First-principles data

GaAs (gallium arsenide), manganese substituting for gallium (Mn<sub>Ga</sub>), charge -1, spin 5/2, about Td symmetry, nucleus: As with 3 Ga at 2.42 Å and 1 Mn at 2.51 Å, 2.51 Å from the atom with the most spin, mean of 4 alike by PBEsol on HSE06 geometries (remark: the isotropic part lacks core polarization; in a test radical the isotropic part was over 25% off the all-electron value) → A<sub>iso</sub>(⁷⁵As) 5.40 MHz, ⁷⁵As anisotropic hyperfine constant b (A∥ = a + 2b) 0.08 MHz